Task: estimate the HSE06 result for Sc at the Zr position complexed with a vacancy on the O sublattice in m-ZrO2 (charge +2, spin 1/2, on the O site with 3 Zr at a mean 2.09 Å, about C1 symmetry, nucleus: Zr with 7 O at 2.05 to 2.36 Å, 2.36 Å from the atom with the most spin) (remark: the isotropic part is numerically unsure by about 3 MHz; the isotropic part lacks core polarization).
Answer: principal ⁹¹Zr hyperfine value (smallest in size) 6.70 MHz, principal ⁹¹Zr hyperfine value (middle in size) 8.47 MHz and principal ⁹¹Zr hyperfine value (largest in size) 8.83 MHz

Task: estimate the HSE06 result for F on O's site next to Y on Hf's site in HfZrO4 [Pc] (polar orthorhombic phase, Hf and Zr in alternate (001) planes, charge -1, spin 1/2, on the O site with 1 Hf and 2 Zr at a mean 2.11 Å, about C1 symmetry, nucleus: Zr with 7 O at 2.07 to 2.21 Å, 3.31 Å from the atom with the most spin) (remark: hardly checked against measurements for such a metal; this charge is never the stable one; much of the isotropic part may be the PAW potential's error; the isotropic part is numerically unsure by about 3 MHz; the orbital term is left out, and may be large; the isotropic part lacks core polarization).
Answer: principal ⁹¹Zr hyperfine value (smallest in size) 11.9 MHz, principal ⁹¹Zr hyperfine value (middle in size) 20.0 MHz and principal ⁹¹Zr hyperfine value (largest in size) 23.7 MHz